Crystal & System & Method & Remark & Result \\
\hline
cubic BN (F-43m) doped with Cd on 1.56% of the B sites (1.3×10²¹ cm⁻³) & periodic array of neutral dopants, at the undoped r2SCAN lattice, no spin-orbit coupling & HSE06 on r2SCAN geometries & not checked against measurements & CBM shift upon doping, with host-core alignment 0.079 eV; spectral weight retained by the conduction band edge 96 %; Cd-projected weight of the conduction-band edge 2.9 %; conduction-band-edge spin splitting ΔE_c (minority − majority) 0.006 eV \\
2H-WSe2 (P63/mmc) with Fe on 4.17% of the W sites (6.7×10²⁰ cm⁻³) & bulk layered crystal, periodic array of neutral dopants, at the undoped r2SCAN+rVV10 lattice, site symmetry -6m2, no spin-orbit coupling & TASK on r2SCAN+rVV10 geometries & not checked against measurements; another form is close in energy, and other methods may prefer it & CBM shift upon doping, with host-core alignment 0.047 eV; spectral weight retained by the conduction band edge 83 %; Fe-projected weight of the conduction-band edge 5.5 %; conduction-band-edge spin splitting ΔE_c (minority − majority) -0.122 eV \\